Calculations on the reaction Ru(EtCp)* + H2 → RuH* + EtCpH on methylated amorphous SiO2 (a model of SiOCH), with 2.8 Si-CH3 and 1.4 OH per nm², carrying the product of O-H* + Ru(EtCp)2 → O-Ru(EtCp)* + EtCpH (at a gas pressure of 10 Pa, in a 1.45 nm² simulation cell) with transition-state theory on r2SCAN+rVV10 (remark: not checked against measurements; a lower path may exist; a spin crossing wasn't calculated; one patch of a glass that a learned potential made; the precursor's own reaction is doubtful; the slab may have a lower form) yield an Arrhenius Ea of the reaction from the adsorbed state at 250 °C of 1.80 eV, a log10 of the attempt frequency for reaction from the adsorbed state in s⁻¹ at 250 °C of 13.3, a log10 of the surface reaction rate constant relative to the adsorbed state, k in s⁻¹, T = 250 °C of -4.0 and a log10 of the one-way (forward) rate per site in s⁻¹ at 250 °C, with no reverse reaction of -10.1.
With transition-state theory on rev-vdW-DF2//r2SCAN+rVV10, we obtain for the reaction Hf(NEtMe)4 → C12H31HfN4* + H* (by C-H scission; Hf(NEtMe)4 = tetrakis(ethylmethylamido)hafnium) at a full inhibitor layer of trimethoxy(propyl)silane (bound by Si(nPr)(OMe)3 → SiC6H15O3* + ½ H2; 1.9 per nm²), less one molecule per cell, on bare ruthenium(0001) (at a gas pressure of 10 Pa, in a 1.57 nm² simulation cell) (remark: not checked against measurements; with estimated vibrations) an Arrhenius Ea of the reaction from the adsorbed state at 250 °C of 0.96 eV, a log10 of the surface reaction rate constant relative to the adsorbed state, k in s⁻¹, T = 250 °C of 3.9, a decadic logarithm of the reverse reaction rate constant, k in s⁻¹, at 250 °C of 5.2 and a log10 of the reaction probability at 250 °C of -3.7.
With transition-state theory on ωB97M-V//r2SCAN+rVV10, we obtain for the reaction O-H* + HfCp(NMe2)3 → O-Hf(C5H5)(NMe2)2* + HNMe2 (HfCp(NMe2)3 = (cyclopentadienyl)tris(dimethylamido)hafnium) at a full inhibitor layer of iodoethane (bound by EtI → C2H5* + I*; 1.7 per nm²) on a-HfO2 (6.7 OH/nm²) (at a gas pressure of 10 Pa, in a 1.19 nm² simulation cell) (remark: not checked against measurements; from a constrained structure, not a true saddle; one patch of a glass that a learned potential made; with estimated vibrations) an Arrhenius Ea of the reaction from the adsorbed state at 250 °C of 0.69 eV, a log10 of the surface reaction rate constant relative to the adsorbed state, k in s⁻¹, T = 250 °C of 1.5 and a log10 of the reaction probability at 250 °C of -7.9.
Calculations on the reaction Mo(PhEt)2 → C16H19Mo* + H* (by C-H scission; Mo(PhEt)2 = bis(ethylbenzene)molybdenum) at a full inhibitor layer of 3-hexyne (bound by hexyne → C6H9* + ½ H2; 3.4 per nm²), less one molecule per cell, on bare tungsten(110) (at a gas pressure of 10 Pa, in a 1.48 nm² simulation cell) with transition-state theory on r2SCAN+rVV10 (remark: not checked against measurements; with estimated vibrations) yield an Arrhenius Ea of the reaction from the adsorbed state at 250 °C of 0.45 eV, a log10 of the attempt frequency for reaction from the adsorbed state in s⁻¹ at 250 °C of 11.6, a log10 of the surface reaction rate constant relative to the adsorbed state, k in s⁻¹, T = 250 °C of 7.3 and a decadic logarithm of the reverse reaction rate constant, k in s⁻¹, at 250 °C of 3.0.
Calculations on the reaction [C5H7O2]* + Mo(MeCp)(CO)2(NO) → [C5H7O2]Mo(MeCp)(CO)(NO)* + CO (Mo(MeCp)(CO)2(NO) = dicarbonyl(methylcyclopentadienyl)(nitrosyl)molybdenum) at a full inhibitor layer of acetylacetone (enol) (bound by Hacac + NH2* → C5H7O2* + NH3; 3.4 per nm²), less one molecule per cell, on amorphous Si3N4 film surface with NH2 and NH site densities of 4.3 and 4.3 nm⁻², respectively (at a gas pressure of 10 Pa, in a 1.16 nm² simulation cell) with transition-state theory on ωB97M-V//r2SCAN+rVV10 (remark: not checked against measurements; an unconfirmed saddle; its edge-sharing tetrahedra may be unusually reactive; one patch of a glass that a learned potential made; the slab has a lower form; with estimated vibrations) yield an Arrhenius Ea of the reaction from the adsorbed state at 250 °C of 1.96 eV, a log10 of the surface reaction rate constant relative to the adsorbed state, k in s⁻¹, T = 250 °C of -5.8, a decadic logarithm of the reverse reaction rate constant, k in s⁻¹, at 250 °C of 1.2 and a log10 of the reaction probability at 250 °C of -15.7.
With transition-state theory on rev-vdW-DF2//r2SCAN+rVV10, we obtain for the reaction [C6H5S]* + Ru(tmm)(CO)3 → [C6H5S]Ru(tmm)(CO)2* + CO (Ru(tmm)(CO)3 = tricarbonyl(trimethylenemethane)ruthenium) at a full inhibitor layer of benzenethiol (bound by PhSH → C6H5S* + ½ H2; 2.8 per nm²) on clean TiN(100) (at a gas pressure of 10 Pa, in a 1.78 nm² simulation cell) (remark: not checked against measurements; a higher saddle may lie on the way; a spectator ligand has slipped on or left its metal; an unconfirmed saddle; its electronic state is in doubt; with estimated vibrations) an Arrhenius Ea of the reaction from the adsorbed state at 250 °C of 1.46 eV and a log10 of the surface reaction rate constant relative to the adsorbed state, k in s⁻¹, T = 250 °C of -2.8.
Calculations on the reaction RuO4 → RuO3* + O* at a full inhibitor layer of ethanol (bound by EtOH → C2H5O* + ½ H2; 4.7 per nm²) on bare Cu(111) (1.48 nm² cell, gas at 10 Pa) with transition-state theory on rev-vdW-DF2//r2SCAN+rVV10 (remark: not checked against measurements; from a constrained structure, not a true saddle; the inhibitors move aside, over an unknown barrier; with estimated vibrations) yield an Arrhenius Ea of the reaction from the adsorbed state at 250 °C of 0.17 eV, a log10 of the surface reaction rate constant relative to the adsorbed state, k in s⁻¹, T = 250 °C of 11.5 and a log10 of the one-way (forward) rate per site in s⁻¹ at 250 °C, with no reverse reaction of 4.3.
Calculations on the reaction O-H* + Mo(NMe2)4 → O-Mo(NMe2)3* + HNMe2 (Mo(NMe2)4 = tetrakis(dimethylamido)molybdenum) at a full inhibitor layer of (dimethylamino)trimethylsilane (bound by SiMe3(NMe2) + H* → SiC3H9* + C2H7N; 2.7 per nm²), less one molecule per cell, on a-Al2O3 (7.2 OH/nm²) (at a gas pressure of 10 Pa, in a 1.11 nm² simulation cell) with transition-state theory on HSE06-D3(BJ)//r2SCAN+rVV10 (remark: not checked against measurements; its electronic state is in doubt; one patch of a glass that a learned potential made; the slab has a lower form; with estimated vibrations) yield an Arrhenius Ea of the reaction from the adsorbed state at 250 °C of 1.11 eV, a log10 of the surface reaction rate constant relative to the adsorbed state, k in s⁻¹, T = 250 °C of -0.5, a decadic logarithm of the reverse reaction rate constant, k in s⁻¹, at 250 °C of 6.4 and a log10 of the reaction probability at 250 °C of -10.5.